First-principles data

Calculations on Mg₈FeMo₁₅O₃₂ (space group R3̄m) with r2SCAN+U yield a ΔE_f of -2.24 eV atom⁻¹.
Calculations on Li₆₀AgNb₁₁O₅₈(O₂) (space group Pm) with r2SCAN yield a ΔE_f of -2.36 eV atom⁻¹.
With r2SCAN, we obtain for V₂Mo₄O₁₇ (space group P1̄) a ΔE_f of -2.17 eV atom⁻¹.
Calculations on Rb18Ti4O17 (space group P-1) with r2SCAN yield an incompressibility of 29 GPa.
With r2SCAN+rVV10, we obtain for (COS)(CO₂)₇ (space group R3) a ΔE_f of -1.26 eV atom⁻¹.
With r2SCAN+U, we obtain for TiV₉O₂₅ (space group P1̄) (remark: the magnetic order is undecided) a net magnetic moment μ of 0.03 Bohr magnetons per atom.
With r2SCAN+rVV10, we obtain for CsAgUTeS₂ (space group Cmcm) (remark: the magnetic order is undecided) a max. atomic moment of 1.96 μB, a spontaneous magnetization of 0.12 T and a FM stabilisation energy against the most favourable competing order of -1 meV per magnetic atom.
Calculations on Ca₂PbSnTe₄ (space group R3̄m) with r2SCAN+rVV10 yield a net magnetic moment μ of 0.00 Bohr magnetons per atom.
Calculations on a MgIn₂SiP₄(102) slab (space group I4̄2m) (slab: large) with the study of adsorption in HSE06 (starting from r2SCAN+rVV10's structures) yield an E_ad of H using HSE06 of -0.07 eV.
Calculations on SrHfSiO₅ (space group C2/c) with HSE06, of the electrons alone, at long wavelengths yield a birefringence magnitude of 0.064 and a refractive index (RI) of 1.786.
With r2SCAN, we obtain for VAlB₃ (space group P3̄m1) a ΔE_f of -0.40 eV atom⁻¹.
With r2SCAN, we obtain for the (10-10) surface of IrSb (space group P63/mmc) a surface energy σ of 0.97 J m⁻².
With HSE06, we obtain for Na₃CuCdMo₃O₁₂ (space group Ia3̄) a calculated smallest direct band-gap energy E_g,dir of 2.37 eV and a calculated E_gap with SO coupling of 2.34 eV.
With r2SCAN, we obtain for Gd₁₇Bi₇O₃₆ (space group P3m1) a ΔE_f of -2.96 eV atom⁻¹.
With r2SCAN, against HSE06's band edges, we obtain for a Li-on-Zn substitution in ZnBeSnSiN₄ (space group I4̄) an acceptor level above the VBM of 0.79 eV and a min(E_T − E_V, E_C − E_T) for the deepest defect level of 0.79 eV.
With DD-r2SCANH with spin-orbit coupling, we obtain for Ba₂ZrNbO₆ (space group R3̄) a calculated VBM–CBM gap of 2.25 eV.